Calculations on a Zn atom (bonded to 4 O; 3.31 Å from the defect) at an O vacancy holding two H (charge 0; as two H on metals; the missing O was bonded to 1 Ga and 2 Zn; nearest metals Zn at 1.8 Å, Zn at 1.9 Å, Ga at 2.4 Å, Zn at 3.3 Å and Ga at 3.3 Å) in amorphous oxide with a metal composition of In:Ga:Zn = 1:1:4 with LAK on r2SCAN geometries (remark: such values missed their lab check; a learned potential made the glass) yield a QCC C_Q for Zn-67 of 16.8 MHz.

With rev-vdW-DF2, we obtain for AlCl4(ads) on Al-terminated CuAl2(001), θ phase (remark: some starts fell apart, so it may be short-lived) a shortest Al-Al bond length at the adsorbate/surface interface of 2.62 Å, a nearest surface Al distance from adsorbate Cl of 2.28 Å and a longest intra-adsorbate Al-Cl bond length of 2.51 Å.

Calculations on NO overlayer on Mo(321) (1.11 nm² cell) with rev-vdW-DF2 (remark: the surface itself rearranges; lies above a mixture of thinner and denser layers in rev-vdW-DF2) yield a work function at an adsorbate density of 14.4 nm⁻² of 6.49 eV and a Δq$_{Bader}$ per adsorbate (mean, negative for electron gain) at 14.4 nm⁻² of -0.82 e.

With LDA on PBEsol geometries, we obtain for Al randomly substituted for Ti in TiAl intermetallic [P4/mmm, tetragonal] (2.9 per 100 lattice sites, or 6% of the Ti sites) a density of states at the Fermi level of 0.80 states/(eV atom).

Calculations on gaseous BCl(OiPr) (name: chloro(isopropoxo)boron) with binary-encounter-Bethe (BEB) theory on Hartree-Fock orbitals with an ωB97M-V threshold (remark: not checked against measurements) yield a total electron-impact ionization cross section at the peak of 13.7 Å² and an incident electron energy at maximum ionization cross section of 78 eV.

Calculations on Ru(C$_{6}$H$_{6}$)(chd)* dissociation to Ru(C$_{6}$H$_{6}$)* + chd* on the (0001) surface of ruthenium (chd: 1,3-cyclohexadiene) with harmonic transition-state theory on optB88-vdW//rev-vdW-DF2 (remark: the same calculation in rev-vdW-DF2 missed its lab check on barriers; the path may rise further; only an estimate, as no saddle converged) yield a log10 of the forward rate coefficient in s⁻¹ at 200 °C of -1.4, a log10 of the forward rate coefficient in s⁻¹ at 300 °C of 1.1, a log10 of the forward rate coefficient in s⁻¹ at 400 °C of 2.8, a common logarithm of the rate constant of the back reaction in s⁻¹ per site, at 300 °C and unit coverages of -19.2 and a log10 of the reactive sticking coefficient at 300 °C of -2.0.

With r2SCAN+rVV10, we obtain for a Cl atom (in BCl2; bonded to B; one of 2 alike) of reacted BCl3 (split into BCl2 (on Ge) and Cl (on Ge)) on bare Ge(100) p(2×2) surface with tilted dimers (coverage 0.78 per nm²) (remark: other products may be lower) a bond length d(Cl-B) of 1.74 Å and a z coordinate relative to the highest non-hydrogen atom of the slab without adsorbate of 2.4 Å.

With r2SCAN with semicore states, we obtain for an O atom (bonded to 2 In and 1 Ga at 1.77 to 2.09 Å) in amorphous In-Ga-Zn oxide (In:Ga:Zn = 2:3:1) (defect-free, quenched sample 2) (remark: such values missed their lab check; a learned potential made the glass) a ¹⁷O NMR quadrupolar coupling parameter C_Q of 4.17 MHz.